First-principles data

Calculations on a Zn atom (bonded to 3 O and 1 H; to 4 O without the defect; 1.77 Å from the defect) at an O vacancy holding one H (charge +1; as H on metal; the missing O was bonded to 2 Ga and 1 Zn; nearest metals Ga at 1.8 Å, Zn at 2.0 Å, Ga at 2.8 Å, In at 2.9 Å and In at 3.4 Å) in amorphous InGaZnO4 with HSE06 on r²SCAN geometries (remark: such values missed their lab check; a learned potential made the glass; includes a lasting rearrangement of the glass) yield a quadrupole coupling C_Q of ⁶⁷Zn of -30.9 MHz.